DFT results

* intermetallic HfFeAl5 (P4/mmm, no. 123), Co(Fe), sublattice concentration 1/4: r2SCAN energy of substitution -0.81 eV
* Cu2C3S3 (P-1, no. 2), Ge(C) (site 3 of 3), sublattice concentration 1/12: MS-PBEl (remark: doubtful: it includes the strain energy of another functional's geometry) energy of substitution 2.24 eV
* platinum silicide Pt2Si3 (P63/mmc, no. 194), As(Si) (6-fold site), sublattice concentration 1/24: PET-OMAD-S (machine-learned potential) energy of substitution 0.40 eV
* YAgAl (P31m), Pb substituting for Ag (next to 6 Al and 3 Y), 1 in 9: HSE06 (remark: doubtful: it includes the strain energy of another functional's geometry) energy of substitution 0.52 eV
* hafnium zirconium niobium nitride HfZr3NbN5 (Cm, no. 8), C(N) (site 5 of 5), sublattice concentration 1/15: HSE06 (remark: doubtful) energy of substitution 0.90 eV
* Ga6P3AsSb2 (P3m1), Ge substituting for Sb (site 2 of 2), 1 in 6: PBEsol energy of substitution 0.00 eV
* Sc3Au2Ga4 (C2/m), Si substituting for Ga (next to 1 Au and 2 Ga), 1 in 16: LDA (remark: doubtful: it includes the strain energy of another functional's geometry) energy of substitution 0.03 eV
* K2YSbSe4 (P2/m, no. 10), N(Se) (next to 1 Sb and 2 Y), sublattice concentration 1/16: r2SCAN (remark: doubtful: the cells may differ in a second way, such as a distortion that only some of them made, so their differences needn't come from the stated change) energy of substitution 3.01 eV
* B8 AlP, Co(Al), sublattice concentration 1/18: SevenNet-l3i5 (machine-learned potential) energy of substitution 0.07 eV
* CaCu4In (F-43m), Zr substituting for Ca, 1 in 4: SevenNet-l3i5 (machine-learned potential) energy of substitution -0.27 eV
* C15 ZrMo2 (Fd-3m), Nb substituting for Zr, 1 in 8: PBEsol energy of substitution 0.67 eV
* intermetallic Hf2MnCo3 (R-3m, no. 166), Ir(Co), sublattice concentration 1/12: MACE-MPA-0 (machine-learned potential) energy of substitution -0.84 eV
* scandium indium aluminum nitride Sc2InAl3N6 (P-3m1, no. 164), B(Al) (site 2 of 2), sublattice concentration 1/12: r2SCAN+D3(BJ)-ATM energy of substitution 4.57 eV
* intermetallic Sr2Pt4Ga3Bi (C222, no. 21), Sn(Ga) (4-fold site), sublattice concentration 1/9: OFR2 (remark: doubtful: it includes the strain energy of another functional's geometry) energy of substitution 0.11 eV
* LaFBrI (R3m, no. 160), Te(I), sublattice concentration 1/7: rVV10 energy of substitution 2.58 eV
* GeS2 (I-42d), I substituting for S, 1 in 20: HSE06 energy of substitution 1.46 eV